| crystal | space group | method | states at the Fermi level [per eV per atom] |
|---|---|---|---|
| Hf4 Mn5 V3 | Amm2 | DFT (r2SCAN) | 0.55 |
| ordered Hf1.5Ti1.5In | Immm | DFT (r2SCAN) | 0.78 |
| Ca2 Ge3 Pt4 Sn1 | P-4m2 | DFT (r2SCAN) | 0.42 |
| La2 Ru1 Si3 | Fmmm | DFT (r2SCAN) | 0.71 |